Calculated properties

r2SCAN+rVV10 run on DyScP2 in R-3m, partner: Al(111) finished: work of adhesion to Al(111) (r2SCAN+rVV10) = 1.19 J m⁻², wetting ratio with the aluminum (111) surface calculated using r2SCAN with the rVV10 van der Waals correction = 0.54, r2SCAN+rVV10 interfacial energy with Al(111) = 0.90 J m⁻²
r2SCAN+rVV10 run on DyNiAl₂ in Cmcm, partner: Al(111) finished: work of adhesion to Al(111) (r2SCAN+rVV10) = 2.50 J m⁻², wetting ratio with the aluminum (111) surface calculated using r2SCAN with the rVV10 van der Waals correction = 1.14, r2SCAN+rVV10 interfacial energy with Al(111) = 0.39 J m⁻²